Computed values

* CdGaPS (R3m), S vacancy, in the growth that favours it most: r²SCAN with HSE06 band edges formation energy (E_F = E_g/2) 0.80 eV
* chalcopyrite-ordered In0.5Ga0.5As, In vacancy (VIn), growth conditions most conducive to defect formation: r²SCAN+rVV10 with HSE06 band edges formation energy (E_F = E_g/2) 2.76 eV